DFT results

| Formula | Symmetry | System | Functional | Remark | Result |
|---|---|---|---|---|---|
| SiC (silicon carbide) | P6₃mc | Al interstitial at the Si-core 30° basal Shockley partial dislocation, 4H polytype, Burgers vector 1/3⟨1-100⟩, line along ⟨11-20⟩, glide plane (0001), core structure: glide set, with its core atoms paired along the line, one defect per 12.3 Å of line | HSE06 on r2SCAN geometries | the same calculation in r2SCAN missed its lab check in Si | binding energy to the dislocation in charge state +3 (positive = attractive) 1.36 eV; binding energy to the dislocation in charge state +1 (positive = attractive) 2.15 eV |
| Si (silicon) | Fd3̄m | undissociated screw dislocation with interstitial Ta at its core,, Burgers vector 1/2⟨110⟩, line along ⟨110⟩, core structure: glide set, reconstructed with a double period, one defect per 15.4 Å of line | HSE06 on r2SCAN geometries | the same calculation in r2SCAN missed its lab check | binding energy to the dislocation in charge state 0 (positive = attractive) 1.36 eV; binding energy to the dislocation in charge state +1 (positive = attractive) 1.20 eV; binding energy to the dislocation in charge state -1 (positive = attractive) 1.61 eV |
| GaP (gallium phosphide) | F4̄3m | oxygen on the phosphorus sublattice at the P-core Lomer dislocation, Burgers vector 1/2⟨110⟩, line along ⟨110⟩, glide plane (001), core structure: 5/7 ring, one defect per 15.4 Å of line | HSE06 on r2SCAN geometries | the same calculation in r2SCAN missed its lab check in Si; includes the potential of a charged line, which depends on the cell; the crystal between the cell's cores is strongly sheared | E_b to the dislocation (E_b > 0 attractive), E_F at midgap, q_core = -1, q_bulk = +1 1.57 eV; binding energy to the dislocation in charge state +1 (positive = attractive) 1.43 eV; binding energy to the dislocation in charge state -1 (positive = attractive) 2.19 eV |
| BP (boron phosphide) | F4̄3m | B-site Mn in the core of the 30° B-core Shockley partial, Burgers vector 1/6⟨112⟩, line along ⟨110⟩, glide plane (111), core structure: glide set, with its core atoms paired along the line, one defect per 12.8 Å of line | r2SCAN | this method missed its lab check in Si | E_b to the dislocation (E_b > 0 attractive), E_F at midgap, q_core = 0, q_bulk = -1 1.88 eV; binding energy to the dislocation in charge state +1 (positive = attractive) 2.13 eV; binding energy to the dislocation in charge state 0 (positive = attractive) 1.72 eV |
| GaN (gallium nitride) | P6₃mc | Ni_i at a pure-edge threading dislocation with b = 1/3⟨11-20⟩, Burgers vector 1/3⟨11-20⟩, line along [0001], glide plane (1-100), core structure: 5/7 ring, one defect per 10.4 Å of line | HSE06 on r2SCAN geometries | the same calculation in r2SCAN missed its lab check in Si | binding energy to the dislocation in charge state +1 (positive = attractive) 3.77 eV; binding energy to the dislocation in charge state 0 (positive = attractive) 4.57 eV |
| BAs (boron arsenide) | F4̄3m | As-site Ge at the 90° B-core Shockley partial, Burgers vector 1/6⟨112⟩, line along ⟨110⟩, glide plane (111), core structure: glide set, with the double-period reconstruction, one defect per 13.5 Å of line | r2SCAN | this method missed its lab check in Si; includes the potential of a charged line, which depends on the cell | dislocation binding energy for a Fermi level 0.11 eV above the valence band maximum, positive if attractive -0.04 eV; dislocation binding energy for a Fermi level 0.54 eV above the valence band maximum, positive if attractive -0.10 eV |
| InP (indium phosphide) | F4̄3m | In-site C in the core of the 90° In-core Shockley partial, Burgers vector 1/6⟨112⟩, line along ⟨110⟩, glide plane (111), core structure: glide set, with the double-period reconstruction, one defect per 16.7 Å of line | dielectric-dependent r2SCAN hybrid on r2SCAN geometries | the same calculation in r2SCAN missed its lab check in Si; the core shifts or is rebuilt, so it depends on the defects' spacing; includes the potential of a charged line, which depends on the cell | dislocation binding energy (positive = attractive), E_F at 64% of the gap above the VBM, charge +2 at the core and +1 in the bulk 1.52 eV |
| Ir (iridium) | Fm3̄m | Ir-site Mo impurity at the 60° dislocation (b = 1/2⟨110⟩), b = 1/2⟨110⟩, line direction ⟨110⟩, slip plane (111), defect spacing of 8.1 Å along the line | PBEsol | the same calculation in r2SCAN missed its lab check in other metals | defect–dislocation binding energy, positive for attraction 0.38 eV |
| Ag (silver) | Fm3̄m | tantalum replacing silver at the pure edge (1/2)⟨110⟩ dislocation, b = 1/2⟨110⟩, line direction ⟨112⟩, slip plane (111), defect spacing of 9.9 Å along the line | PBEsol | the same calculation in r2SCAN missed its lab check; only the best place tried, as it's hardly bound or is repelled | defect–dislocation binding energy, positive for attraction -0.02 eV |
| AlN | P63mc | Mg on Al's site at the perfect basal screw dislocation, Burgers vector 1/3⟨11-20⟩, line along ⟨11-20⟩, core structure: shuffle set, in the middle of a six-membered ring, one defect per 12.4 Å of line | dielectric-dependent r2SCAN hybrid on r2SCAN geometries | the same calculation in r2SCAN missed its lab check in Si | binding energy to the dislocation in charge state -1 (positive = attractive) 0.95 eV |
| Nb | Im-3m | Mo on Nb's site at the 1/2⟨111⟩ edge dislocation, Burgers vector 1/2⟨111⟩, line along ⟨112⟩, glide plane (110), one defect per 8.0 Å of line | RPBE on PBEsol geometries | the same calculation in r2SCAN missed its lab check in other metals; only the best place tried, as it's hardly bound or is repelled | defect–dislocation binding energy, positive for attraction 0.01 eV |
| CdTe (cadmium telluride) | F4̄3m | Ag interstitial at the Cd-terminated core of the Frank partial dislocation of interstitial character, Burgers vector b = 1/3⟨111⟩, dislocation line ∥ ⟨110⟩, stacking fault plane (111), most stable core found, defect spacing along the line 18.5 Å | r2SCAN | this method missed its lab check in Si; includes the potential of a charged line, which depends on the cell | binding energy to the dislocation in charge state +1 (positive = attractive) 0.69 eV |
| Au (gold) | Fm3̄m | Au-site Ir impurity at the 60° dislocation (b = 1/2⟨110⟩), b = 1/2⟨110⟩, line direction ⟨110⟩, slip plane (111), defect spacing of 8.7 Å along the line | RPBE on PBEsol geometries | the same calculation in r2SCAN missed its lab check in other metals | defect–dislocation binding energy, positive for attraction 0.07 eV |
| ZnO (zinc oxide) | P6₃mc | Zn-site Na at a c-type TSD, b = [0001], line direction [0001], lowest-energy core found, one defect every 10.4 Å along the line | HSE06 on r2SCAN geometries | the same calculation in r2SCAN missed its lab check in Si | binding energy to the dislocation in charge state -1 (positive = attractive) 1.42 eV |
| C | Fd-3m | Sn on C's site at the 90° Shockley partial, Burgers vector 1/6⟨112⟩, line along ⟨110⟩, glide plane (111), core structure: glide set, with the double-period reconstruction, one defect per 10.1 Å of line | dielectric-dependent r2SCAN hybrid on r2SCAN geometries | the same calculation in r2SCAN missed its lab check in Si; the core shifts or is rebuilt, so it depends on the defects' spacing | binding energy to the dislocation in charge state 0 (positive = attractive) 5.00 eV |
| GaAs (gallium arsenide) | F4̄3m | Ga-site Si impurity at the Lomer edge dislocation with As core, Burgers vector 1/2⟨110⟩, line along ⟨110⟩, glide plane (001), core structure: 5/7 ring, one defect per 16.0 Å of line | HSE06 on r2SCAN geometries | the same calculation in r2SCAN missed its lab check in Si; includes the potential of a charged line, which depends on the cell; the crystal between the cell's cores is strongly sheared | dislocation binding energy for a Fermi level 0.28 eV above the valence band maximum, positive if attractive 0.25 eV; dislocation binding energy for a Fermi level 0.69 eV above the valence band maximum, positive if attractive 0.25 eV |
| GaSb (gallium antimonide) | F4̄3m | Sb-site Te at the 30° Ga-core Shockley partial, Burgers vector 1/6⟨112⟩, line along ⟨110⟩, glide plane (111), core structure: glide set, with its core atoms paired along the line, one defect per 17.3 Å of line | r2SCAN | this method missed its lab check in Si; includes the potential of a charged line, which depends on the cell | binding energy to the dislocation in charge state +1 (positive = attractive) 0.30 eV |
| W (tungsten) | Im3̄m | Au_W at the 71° mixed 1/2⟨111⟩ dislocation, b = 1/2⟨111⟩, line direction ⟨111⟩, slip plane (110), defect spacing of 8.2 Å along the line | PBEsol | the same calculation in r2SCAN missed its lab check | defect–dislocation binding energy, positive for attraction 1.36 eV |
| Ta | Im-3m | Nb on Ta's site at the 1/2⟨111⟩ edge dislocation, Burgers vector 1/2⟨111⟩, line along ⟨112⟩, glide plane (110), one defect per 8.0 Å of line | RPBE on PBEsol geometries | the same calculation in r2SCAN missed its lab check | defect–dislocation binding energy, positive for attraction 0.06 eV |
| AlAs (aluminum arsenide) | F4̄3m | Zn_i at the As-terminated core of the 90° Shockley partial, Burgers vector 1/6⟨112⟩, line along ⟨110⟩, glide plane (111), core structure: glide set, with the double-period reconstruction, one defect per 16.1 Å of line | dielectric-dependent r2SCAN hybrid on r2SCAN geometries | the same calculation in r2SCAN missed its lab check in Si; the core shifts or is rebuilt, so it depends on the defects' spacing; includes the potential of a charged line, which depends on the cell | E_b to the dislocation (E_b > 0 attractive), E_F at midgap, q_core = -2, q_bulk = +2 2.26 eV |
| Ge (germanium) | Fd3̄m | undissociated screw dislocation with interstitial Pd at its core,, Burgers vector 1/2⟨110⟩, line along ⟨110⟩, core structure: glide set, reconstructed with a double period, one defect per 16.1 Å of line | HSE06 on r2SCAN geometries | the same calculation in r2SCAN missed its lab check in Si; an electronic state is unsure | binding energy to the dislocation in charge state 0 (positive = attractive) 1.15 eV |
| ZnSe | F-43m | Cu on Zn's site at the Se core of the 30° Shockley partial, Burgers vector 1/6⟨112⟩, line along ⟨110⟩, glide plane (111), lowest core structure found, one defect per 16.0 Å of line | dielectric-dependent r2SCAN hybrid on r2SCAN geometries | the same calculation in r2SCAN missed its lab check in Si; only the best place tried, as it's hardly bound or is repelled; the core shifts or is rebuilt, so it depends on the defects' spacing; includes the potential of a charged line, which depends on the cell | E_b to the dislocation (E_b > 0 attractive), E_F at midgap, q_core = +1, q_bulk = -1 -0.08 eV |
| Al (aluminum) | Fm3̄m | Al-site Zr impurity at the 60° dislocation (b = 1/2⟨110⟩), b = 1/2⟨110⟩, line direction ⟨110⟩, slip plane (111), defect spacing of 8.5 Å along the line | PBEsol | the same calculation in r2SCAN missed its lab check | defect–dislocation binding energy, positive for attraction 0.22 eV |